PBE predicts that a (001)-oriented InScO₃ surface (C2/m, #12) (13.1-Å-thick slab) (remark: doubtful: it includes the strain energy of another functional's geometry) has a surface energy σ of 0.69 J m⁻².
r2SCAN gives Cd substituting for In in InI (C2/c) (1 in 14) an energy of substitution of 0.93 eV.
MS2 gives a (110)-oriented cubic gallium(III) phosphide surface (5.8-Å-thick slab) an IP of 5.63 eV. Experiment gives it an ionisation energy of 5.98 eV (single crystal, (110) face, 1x1 surface).
PET-OMat-S (machine-learned potential) predicts that a gallium substitutional on silicon (GaSi) (site 2 of 9) in ordered Ge₀.₂₅Si₀.₇₅ (Pm, #6) (substituted fraction x = 1/18) has an energy of substitution of 0.38 eV.
r2SCAN predicts that Ge substituting for Al in In2AlAs2Sb (P3m1) (1 in 4) has a calculated ε(lowest unoccupied) − ε(highest occupied) of 0.000 eV.
LDA predicts that a (100) film of NbWSi4 (about 8 Å thick ({001} on the underlying tetragonal axes)) has a work function Φ of 4.43 eV.
PBEsol gives a phosphorus substitutional on carbon (PC) (site 2 of 6) in NbSiC₂ (P3m1, #156) (substituted fraction x = 1/18) an electronic DOS in a window of about ±0.4 eV centered on the Fermi energy of 0.384 states/eV per atom.
PBE gives the (111) surface of Cs2PtI6 (Fm-3m) (19.5 Å film) an IP of 5.37 eV.